DFT (r2SCAN) run on rubidium vanadium oxide (RbVO₃) [Pbcm], (010) facet, terminated by O over Rb, from the bulk band edges finished: ionization potential (IP) = 6.7 eV